Calculated properties

fluorite-type SrCl2 (Fm-3m)
functional: rev-vdW-DF2
theoretical density: 3.12 g cm⁻³
decomposition energy (negative if stable): 6 meV atom⁻¹
lab value: density 3.05 g/cm³ (cubic)

Zn3WN4 (Pmn21)
functional: r²SCAN
theoretical density: 7.43 g cm⁻³
decomposition energy (negative if stable): -188 meV atom⁻¹
cohesion energy: 4.36 eV/atom